First-principles data

Formula; System; Method; Remark; Hf 4f7/2 BE (vs. E_vac of the adsorbate-free surface, one-point calibration to experiment) [eV]
fluorinated monoclinic HfO2(001) surface with 7.6 bridging F atoms per nm²; "surface Hf atom (bonded to 4 O and 2 F, and to F of the adsorbate; 1.0 Å below the adsorbate-free surface's top heavy atom) beside intact adsorbed ClF3, θ = 0.95 nm⁻²"; r²SCAN ΔSCF on r²SCAN+rVV10 geometries; "its lab check passed, but had no case like this; one of several forms of this termination; the surface is metastable, as it has a lower form; its calibration, in a metal, may not carry over; at best metastable, as a reacted form is lower; less sure for a transition metal in a compound"; 22.78